{"compound": "BaLaNiBiO6", "space_group": "No. 8", "system": "P-for-Bi substitution, site fraction 1/4", "method": "PBEsol", "remark": "doubtful: the cells may be in different spin or electronic states, so their differences needn't come from the stated change", "substitution energy E_sub [eV]": -3.34}
{"compound": "Hf5Si3", "space_group": "No. 193", "system": "Ga-for-Si substitution, site fraction 1/12", "method": "SCAN", "remark": "doubtful: it includes the strain energy of another functional's geometry", "substitution energy E_sub [eV]": 0.51}
{"compound": "Hg5S2Te3", "space_group": "I-4m2", "system": "I substituting for S, 1 in 10", "method": "PBEsol", "remark": "doubtful: it relaxed to a cell whose proportions differ from the given one's by over 8%", "substitution energy E_sub [eV]": -0.37}
{"compound": "GaAlSb2", "space_group": "No. 21", "system": "As-for-Sb substitution, site fraction 1/16", "method": "HSE06", "remark": "doubtful: it includes the strain energy of another functional's geometry", "substitution energy E_sub [eV]": -0.08}
{"compound": "YSeO3F", "space_group": "P21/c", "system": "S substituting for Se, 1 in 4", "method": "PBEsol", "substitution energy E_sub [eV]": -1.02}
{"compound": "Zn7S6Te", "space_group": "No. 1", "system": "Cl-for-S substitution (site 5 of 6), site fraction 1/12", "method": "r2SCAN+SOC", "substitution energy E_sub [eV]": 1.92}
{"compound": "Ta2W3TiC6", "space_group": "No. 99", "system": "Sn-for-Ta substitution (site 2 of 2), site fraction 1/8", "method": "SOGGA", "remark": "doubtful: it includes the strain energy of another functional's geometry", "substitution energy E_sub [eV]": 5.44}
{"compound": "Ba3ScHf2O9", "space_group": "No. 164", "system": "Sn-for-Hf substitution, site fraction 1/4", "method": "r2SCAN+SOC", "remark": "doubtful: it includes the strain energy of another functional's geometry", "substitution energy E_sub [eV]": 5.73}
{"compound": "LaCu2GeSi", "space_group": "No. 107", "system": "As-for-Si substitution, site fraction 1/5", "method": "r2SCAN+SOC", "remark": "doubtful: it includes the strain energy of another functional's geometry", "substitution energy E_sub [eV]": -0.48}
{"compound": "CaNiGa6", "space_group": "No. 123", "system": "Cd-for-Ga substitution (5-fold site), site fraction 1/24", "method": "r2SCAN", "substitution energy E_sub [eV]": 0.68}
{"compound": "chalcopyrite zinc tin arsenide", "system": "Se-for-Zn substitution, site fraction 1/10", "method": "r2SCAN+rVV10", "remark": "doubtful: it includes the strain energy of another functional's geometry", "substitution energy E_sub [eV]": 2.49}
{"compound": "Mg2Ni3In3", "space_group": "No. 193", "system": "Si-for-In substitution, site fraction 1/12", "method": "PBEsol", "substitution energy E_sub [eV]": -0.51}
{"compound": "WTiSiC3", "space_group": "No. 156", "system": "N-for-C substitution (next to 1 Ti and 3 W), site fraction 1/12", "method": "LDA", "remark": "doubtful: it includes the strain energy of another functional's geometry", "substitution energy E_sub [eV]": -2.81}
{"compound": "Pt5SnP", "space_group": "P4/mmm", "system": "Ni substituting for Pt (11-fold site), 1 in 20", "method": "HSE06", "substitution energy E_sub [eV]": 0.14}
{"compound": "RuWO5", "space_group": "No. 51", "system": "N-for-O substitution (next to 2 Ru), site fraction 1/20", "method": "HSE06", "remark": "doubtful: it includes the strain energy of another functional's geometry", "substitution energy E_sub [eV]": 2.38}
{"compound": "Cu4TiTe4", "space_group": "No. 121", "system": "Bi-for-Te substitution, site fraction 1/16", "method": "r2SCAN+rVV10", "substitution energy E_sub [eV]": 1.71}
{"compound": "Zr5CSb3", "space_group": "No. 193", "system": "Ti-for-Zr substitution (17-fold site), site fraction 1/20", "method": "WC", "remark": "doubtful: it includes the strain energy of another functional's geometry", "substitution energy E_sub [eV]": 0.71}
{"compound": "K2ScRuO6", "space_group": "No. 225", "system": "Ba-for-K substitution, site fraction 1/8", "method": "PBEsol", "remark": "doubtful", "substitution energy E_sub [eV]": -4.02}
{"compound": "tetragonal platinum(II) sulfide", "system": "In-for-Pt substitution, site fraction 1/16", "method": "r2SCAN", "substitution energy E_sub [eV]": 0.24}
{"compound": "Ge4C", "space_group": "No. 2", "system": "As-for-Ge substitution (site 4 of 4), site fraction 1/24", "method": "LDA", "remark": "doubtful: it includes the strain energy of another functional's geometry", "substitution energy E_sub [eV]": 0.30}
{"compound": "FeAl6", "space_group": "No. 63", "system": "Ni-for-Fe substitution, site fraction 1/4", "method": "PBEsol", "substitution energy E_sub [eV]": 0.45}
{"compound": "TeOSe", "space_group": "No. 11", "system": "P-for-Se substitution, site fraction 1/8", "method": "HSE06+D3(BJ)", "remark": "doubtful: it includes the strain energy of another functional's geometry", "substitution energy E_sub [eV]": 1.63}
{"compound": "TiS", "space_group": "P-6m2", "system": "P substituting for S, 1 in 27", "method": "r2SCAN", "substitution energy E_sub [eV]": 0.98}
{"compound": "Hf4O", "space_group": "No. 15", "system": "Zr-for-Hf substitution (14-fold site), site fraction 1/24", "method": "PET-MAD-S 1.6 (machine-learned potential)", "substitution energy E_sub [eV]": -0.11}
{"compound": "ε-iron monosilicide", "system": "Sc-for-Fe substitution, site fraction 1/32", "method": "PBEsol", "remark": "doubtful", "substitution energy E_sub [eV]": 1.28}
{"compound": "Sc3Ir2CoSn3", "space_group": "P-62m", "system": "Ti substituting for Sc, 1 in 9", "method": "r2SCAN", "substitution energy E_sub [eV]": 0.56}
{"compound": "Mn2CoGe", "space_group": "No. 216", "system": "Nb-for-Ge substitution, site fraction 1/8", "method": "PBEsol", "remark": "doubtful", "substitution energy E_sub [eV]": 0.99}
{"compound": "indium disilicate", "space_group": "No. 12", "system": "Hf-for-In substitution, site fraction 1/6", "method": "PBEsol", "substitution energy E_sub [eV]": -3.77}
{"compound": "distrontium cuprate", "space_group": "No. 71", "system": "Ag-for-Sr substitution, site fraction 1/10", "method": "PET-OMat-S (machine-learned potential)", "substitution energy E_sub [eV]": 5.48}
{"compound": "ScGa3Al3N7", "space_group": "No. 8", "system": "P-for-N substitution (site 3 of 7), site fraction 1/21", "method": "HSE06", "substitution energy E_sub [eV]": 2.89}
{"compound": "LaYMn4Si4", "space_group": "P4/mmm", "system": "Re substituting for Mn, 1 in 12", "method": "MACE-MPA-0 (machine-learned potential)", "substitution energy E_sub [eV]": 0.39}
{"compound": "bismuth tetratitanate", "space_group": "No. 2", "system": "Se-for-O substitution (site 5 of 6), site fraction 1/22", "method": "PBEsol", "substitution energy E_sub [eV]": 5.06}